Computed values

optB88-vdW predicts that Pt$_4$Co$_2$Ge$_3$ (Amm2) has a magnetic moment of 0.15 μB per atom.

GGA-PBE gives HfVO$_4$ (Pmc2$_1$) a magnetic moment of 0.17 μB per atom.

r²SCAN gives Cs$_2$NaFe$_3$F$_{12}$ (C2/m) a magnetic moment of 0.28 μB per atom.

GGA-PBE gives Fe$_3$Co$_2$Ni (Cmmm) a magnetic moment of 2.06 μB per atom.